## In3Zn2Sr2 (space group Cmcm)
DFT (r2SCAN) results
450 nm reflectance: 62 %
550 nm reflectance: 61 %
633 nm reflectance: 58 %
650 nm reflectance: 58 %

## ZnNiZrSc (space group F-43m)
DFT (r2SCAN) results
450 nm reflectance: 45 %
550 nm reflectance: 43 %
633 nm reflectance: 38 %
650 nm reflectance: 39 %

## Ga5IrNi4 (space group P4/mmm)
DFT (r2SCAN) results
450 nm reflectance: 44 %
550 nm reflectance: 42 %
633 nm reflectance: 46 %
650 nm reflectance: 48 %

## ScO (scandium(II) oxide) (space group R-3m)
DFT (r2SCAN) results
450 nm reflectance: 40 %
550 nm reflectance: 44 %
633 nm reflectance: 45 %
650 nm reflectance: 45 %

## AgZr2ScN (space group P4/mmm)
DFT (r2SCAN) results
450 nm reflectance: 55 %
550 nm reflectance: 50 %
633 nm reflectance: 46 %
650 nm reflectance: 47 %

## Au10LaBa (space group Pmmm)
DFT (r2SCAN) results
450 nm reflectance: 43 %
550 nm reflectance: 51 %
633 nm reflectance: 63 %
650 nm reflectance: 63 %

## Cu2Pt3Ti2 (space group C2/m)
DFT (r2SCAN) results
450 nm reflectance: 53 %
550 nm reflectance: 52 %
633 nm reflectance: 52 %
650 nm reflectance: 52 %

## Zr5O2N (space group C2/c)
DFT (r2SCAN) results
450 nm reflectance: 44 %
550 nm reflectance: 49 %
633 nm reflectance: 49 %
650 nm reflectance: 50 %